With r²SCAN+SOC, we obtain for Hf₃Bi₂Sb (Cmcm) (remark: doubtful: it includes the strain energy of another functional's geometry) a formation energy of -0.37 eV per atom.
With DFT (r2SCAN), we obtain for MgCu₃S₂Se₂ (R3m) a formation energy of -0.48 eV per atom.
Calculations on Zr4SnC2Se (P-6m2) with vdW-DF3-opt2 yield a formation energy of -1.10 eV per atom.
Calculations on CaRuPb₂O₆ (R3̄) (R-3 order with 50% unlike pairs) with hybrid DFT (HSE06) (remark: doubtful: it includes the strain energy of another functional's geometry) yield a formation energy of -1.30 eV per atom.
With mBEEF, we obtain for Sr₂CaAsPO₈ (R3m) (remark: doubtful: it includes the strain energy of another functional's geometry) a formation energy of -2.87 eV per atom.
With mBEEF, we obtain for Pb₄SnSe₃Te₂ (R3̄m) (remark: doubtful: it includes the strain energy of another functional's geometry) a formation energy of -0.43 eV per atom.
Calculations on Sr₄Pd₃Au₅Sn₂Ge₆ (Fmm2) with DFT (PBEsol) yield a formation energy of -0.62 eV per atom.
With DFT (LDA), we obtain for Sr₂LiAuO₄ (P4/mmm) a formation energy of -2.38 eV per atom.
Calculations on TiPtAl₂ (P4/mmm) with DFT (LDA) (remark: doubtful: it includes the strain energy of another functional's geometry) yield a formation energy of -0.71 eV per atom.
Calculations on BaSrZr₂O₆ (Pmma) (Pmma order with 67% unlike pairs) with LAK (remark: doubtful: it includes the strain energy of another functional's geometry) yield a formation energy of -3.64 eV per atom.
Calculations on ordered ZrS₁.₂₅Te₀.₇₅ (Pm) with vdW-DF-C09 (remark: doubtful: it includes the strain energy of another functional's geometry) yield a formation energy of -1.46 eV per atom.
Calculations on ordered AlSb₀.₈As₀.₂ (R3̄m) with DFT (LDA) yield a formation energy of -0.06 eV per atom.